Computed values

bilayer of MoSSe (Se-Mo-S from the bottom) on MoSSe (S-Mo-Se from the bottom) sliding from AbA BcB to AbA CaC stacking, anion positions in capital letters, lowest atomic plane first | rev-vdW-DF2 (remark: not checked against measurements; sensitive to the choice of valence shells) | shear domain wall energy (Frenkel-Kontorova model) 0.893 eV/nm | FK-model line energy of a tensile stacking boundary 1.433 eV/nm | tensile domain wall width (Frenkel-Kontorova model) 6.38 nm
PtSe2 bilayer with antiparallel layers shifting laterally from AbC AcB to AbC BaC stacking order, biaxial strain ε = -2%, site order: bottom to top, uppercase = anion | LDA (remark: not checked against measurements) | shear domain wall energy (Frenkel-Kontorova model) 0.976 eV/nm | FK-model line energy of a tensile stacking boundary 1.678 eV/nm | tensile domain wall width (Frenkel-Kontorova model) 4.19 nm
a bilayer of α-In2Se3 (fourfold side up) on α-In2Se3 (fourfold side down) sliding from AbBcA BaCcB to AbBcA CbAaC stacking, sites lettered from the bottom, anions in capitals | LDA (remark: not checked against measurements; a layer's own planes slip at some shifts, so it may keep its form only by symmetry) | shear domain wall energy (Frenkel-Kontorova model) 0.722 eV/nm | FK-model line energy of a tensile stacking boundary 1.343 eV/nm | tensile domain wall width (Frenkel-Kontorova model) 5.69 nm
HfS2 bilayer with antiparallel layers shifting laterally from AbC AcB to AbC BaC stacking order, biaxial strain ε = -4%, site order: bottom to top, uppercase = anion | optB86b-vdW (remark: not checked against measurements; sensitive to the choice of valence shells) | shear domain wall energy (Frenkel-Kontorova model) 0.678 eV/nm | FK-model line energy of a tensile stacking boundary 1.101 eV/nm | tensile domain wall width (Frenkel-Kontorova model) 8.03 nm
R-type 2L-BN in a sliding-induced stacking transition from Ab Bc to Ab Ca, biaxial strain ε = -4%, site order: bottom to top, uppercase = anion | rev-vdW-DF2 (remark: not checked against measurements; sensitive to the choice of valence shells) | shear domain wall energy (Frenkel-Kontorova model) 0.677 eV/nm | FK-model line energy of a tensile stacking boundary 1.168 eV/nm | tensile domain wall width (Frenkel-Kontorova model) 12.66 nm
a parallel bilayer of H-MoTe2 sliding from AbA BcB to AbA CaC stacking, under a vertical pressure of 8 GPa, sites lettered from the bottom, anions in capitals | rev-vdW-DF2 (remark: not checked against measurements; sensitive to the choice of valence shells) | shear domain wall energy (Frenkel-Kontorova model) 1.840 eV/nm | FK-model line energy of a tensile stacking boundary 2.949 eV/nm | tensile domain wall width (Frenkel-Kontorova model) 2.55 nm
stack of two identically oriented WS2 monolayers gliding from the AbA BcB to the AbA CaC arrangement, biaxial strain ε = -1%, site order: bottom to top, uppercase = anion | rev-vdW-DF2 (remark: not checked against measurements; sensitive to the choice of valence shells) | shear domain wall energy (Frenkel-Kontorova model) 1.011 eV/nm | FK-model line energy of a tensile stacking boundary 1.603 eV/nm | tensile domain wall width (Frenkel-Kontorova model) 6.93 nm
stack of two identically oriented MoSe2 monolayers gliding from the AbA BcB to the AbA CaC arrangement, 2 GPa out-of-plane compression, bottom-to-top site notation, anions capitalized | optB86b-vdW (remark: not checked against measurements; sensitive to the choice of valence shells) | shear domain wall energy (Frenkel-Kontorova model) 1.211 eV/nm | FK-model line energy of a tensile stacking boundary 1.935 eV/nm | tensile domain wall width (Frenkel-Kontorova model) 4.52 nm
parallel bilayer of MoSi2N4 sliding from AbBcBbA BcCaCcB to AbBcBbA CaAbAaC stacking, anion positions in capital letters, lowest atomic plane first | LDA (remark: not checked against measurements) | shear domain wall energy (Frenkel-Kontorova model) 1.423 eV/nm | FK-model line energy of a tensile stacking boundary 2.407 eV/nm | tensile domain wall width (Frenkel-Kontorova model) 13.34 nm
parallel bilayer InSe sliding from the AbbA BccB to the AbbA CaaC configuration, 2 GPa out-of-plane compression, bottom-to-top site notation, anions capitalized | LDA (remark: not checked against measurements) | shear domain wall energy (Frenkel-Kontorova model) 0.994 eV/nm | FK-model line energy of a tensile stacking boundary 1.664 eV/nm | tensile domain wall width (Frenkel-Kontorova model) 3.70 nm
bilayer of α-In2Se3-type Ga2S3 (fourfold side up) on α-In2Se3-type Ga2S3 (fourfold side down) sliding from AbBcA BaCcB to AbBcA CbAaC stacking, anion positions in capital letters, lowest atomic plane first | optB86b-vdW (remark: not checked against measurements; sensitive to the choice of valence shells) | shear domain wall energy (Frenkel-Kontorova model) 0.702 eV/nm | FK-model line energy of a tensile stacking boundary 1.283 eV/nm | tensile domain wall width (Frenkel-Kontorova model) 7.11 nm
ZrSe2 bilayer with antiparallel layers shifting laterally from AbC AcB to AbC BaC stacking order, biaxial strain ε = +4%, site order: bottom to top, uppercase = anion | r2SCAN+rVV10 (remark: not checked against measurements) | shear domain wall energy (Frenkel-Kontorova model) 0.617 eV/nm | FK-model line energy of a tensile stacking boundary 0.929 eV/nm | tensile domain wall width (Frenkel-Kontorova model) 6.59 nm
HfSe2 bilayer with antiparallel layers shifting laterally from AbC AcB to AbC BaC stacking order, anion positions in capital letters, lowest atomic plane first | optB86b-vdW (remark: not checked against measurements; sensitive to the choice of valence shells) | shear domain wall energy (Frenkel-Kontorova model) 0.643 eV/nm | FK-model line energy of a tensile stacking boundary 1.007 eV/nm | tensile domain wall width (Frenkel-Kontorova model) 7.00 nm